Computed values

crystal; system; functional; minimum B–F bond length [angstrom]; length of the longest boron–fluorine bond [angstrom]; B–O bond length to the surface [angstrom]; z − z(top heavy atom of the adsorbate-free surface) [angstrom]
clean (-111)-oriented monoclinic HfO2 surface; B atom (bonded to 3 F, and to O of the surface) of intact adsorbed BF3, areal coverage of 0.76 per square nanometer; r²SCAN+rVV10; 1.34; 1.51; 1.41; 1.1